Calculated properties

| Compound | Symmetry | Case | Method | Remark | Substitution energy [eV] |
|---|---|---|---|---|---|
| defect chalcopyrite Al$_2$CdTe$_4$ | - | aluminum-site tin ($\mathrm{Sn_{Al}}$) (site 2 of 2), 1 in 10 | PET-OMat-S+D3(BJ) (machine-learned potential) | - | 1.07 |
| palladium silicide (Pd$_2$Si) | Fm$\bar{3}$m, #225 | palladium-site silver ($\mathrm{Ag_{Pd}}$), 1 in 16 | MACE-MPA-0 (machine-learned potential) | - | 1.55 |
| ScSi$_2$TaO$_8$ | I$\bar{4}$m2, #119 | silicon-site indium ($\mathrm{In_{Si}}$) (site 1 of 2), 1 in 6 | r²SCAN | - | 8.53 |
| In$_3$GaAs$_3$Bi | Amm2, #38 | arsenic-site sulfur ($\mathrm{S_{As}}$) (next to 2 Ga and 2 In), 1 in 12 | PET-OMat-S (machine-learned potential) | - | -0.18 |
| lanthanum iridium germanide (LaIrGe) | I4$_1$md, #109 | iridium-site cadmium ($\mathrm{Cd_{Ir}}$), 1 in 10 | PBEsol | - | 0.80 |
| ordered ZnSe$_{0.5}$Te$_{0.5}$ | P3m1, #156 | selenium-site iodine ($\mathrm{I_{Se}}$) (site 2 of 3), 1 in 9 | WC | doubtful: it includes the strain energy of another functional's geometry | 1.39 |
| ordered In$_{0.4}$Ga$_{0.2}$Al$_{0.4}$Sb | Cm, #8 | indium-site cadmium ($\mathrm{Cd_{In}}$), 1 in 6 | PBEsol | doubtful | 0.40 |
| Zn4ZrSb2As2 | P4/mmm | Bi substituting for Zr, 1 in 4 | PBEsol | - | 2.56 |